DFT results

crystal, system, functional, remark, energy of the proposed path's top above the adsorbed reactant [eV]
reaction AlI3* → AlI2* + I* on Al-terminated θ-CuAl2(001) precovered with 3.8 (Cp) per nm², 1.83 nm² cell, optB88-vdW//rev-vdW-DF2, "the same calculation in rev-vdW-DF2 missed its lab check on clean surfaces' barriers; the surface itself rearranges; the search may have missed a lower arrangement of the layer; no saddle, and the path may rise further", 1.75
the reaction Ru(Me-amd)2(CO)2* → Ru(Me-amd)2(CO)* + CO* on Ru(10-15) precovered with 5.9 Si per nm², "1.69 nm² cell, Me-amd: N,N'-dimethylacetamidinate", rev-vdW-DF2, "this method missed its lab check on clean surfaces' barriers; an adsorbed state may be short-lived; no saddle, as the path falls straight to the products", 0.02
the reaction N2O* → N2* + O* on Mo(110) precovered with 1.8 CH2CHCHCH2 per nm², 1.12 nm² cell, r2SCAN+rVV10//rev-vdW-DF2, "the same calculation in rev-vdW-DF2 missed its lab check on clean surfaces' barriers; the layer rearranges into a higher form than its reference, and a lower one may exist; an adsorbed state may be short-lived; it may split as it lands; the layer has a lower arrangement that the search missed; no saddle, as the path falls straight to the products; the top lies below the separated reactants or products", -0.10
reaction Ir(C2H4)2(acac)* → Ir(C2H4)2* + acac* on Ir(211) precovered with 4.4 Al per nm², "1.82 nm² cell, acac: acetylacetonate", rev-vdW-DF2, "this method missed its lab check on clean surfaces' barriers; an adsorbed state may be short-lived; the barrier may be far too high, as the path may not begin at the reactant's lowest pose; no saddle was found on the path", 0.51